Calculated properties

With DFT (r2SCAN), we obtain for an O atom (bonded to 3 In; 3.43 Å from the defect) at an O vacancy holding two H (charge +2; as one H on metal and a hydroxyl; the missing O was bonded to 1 In, 1 Ga and 1 Zn; nearest metals Zn at 1.9 Å, Ga at 2.0 Å, In at 2.5 Å, Ga at 2.7 Å and Ga at 3.1 Å) in amorphous InGaZnO₄ (remark: not checked against measurements; a learned potential made the glass; without the cell's charged background, about 0.2 eV higher per unit of positive charge; with the core hole its sign may differ) an initial-state O 1s core-level binding energy shift relative to the O average in the defect-free film of -0.46 eV and an initial-state O 1s core-level binding energy shift relative to the same atom in the defect-free structure of 0.07 eV.